{"formula": "monoclinic HfO2", "sg": "P21/c", "case": "C on O's site next to La on Hf's site, charge +2, spin 1/2, on the O site with 3 Hf at a mean 2.08 Å, about C1 symmetry, nucleus: O with 1 C at 1.40 Å and 3 Hf at 2.22 to 2.39 Å, 1.4 Å from the atom with the most spin", "xc": "HSE", "smallest-magnitude principal value of the ¹⁷O hyperfine tensor [MHz]": 0.27, "oxygen-17 hyperfine interaction tensor eigenvalue with the middle absolute value [MHz]": 1.77, "principal component of A(¹⁷O) with the largest absolute value [MHz]": -55.0, "A_iso^core(¹⁷O) [MHz]": 13.7}
{"formula": "alpha-aluminium oxide", "case": "N–Mg defect pair (N_O–Mg_Al), charge +1, spin 1/2, about C1 symmetry, nucleus: O with 4 Al at 1.83 to 2.00 Å, 2.44 Å from the atom with the most spin", "xc": "HSE", "smallest-magnitude principal value of the ¹⁷O hyperfine tensor [MHz]": 0.86, "oxygen-17 hyperfine interaction tensor eigenvalue with the middle absolute value [MHz]": 0.89, "principal component of A(¹⁷O) with the largest absolute value [MHz]": -22.1, "A_iso^core(¹⁷O) [MHz]": 5.96}